Calculated properties

L10 CdPt (100) | DFT (PBE) | surface energy: 1.11 J/m^2
fcc thorium (211) | DFT (PBE) | surface energy: 1.20 J/m^2
Co₂BaGe₂ (001) (#139) | DFT (r2SCAN) | surface energy: 0.82 J/m^2
Mg2Sn (P-62m), (20-21) surface | DFT (r2SCAN) | surface energy: 0.67 J/m^2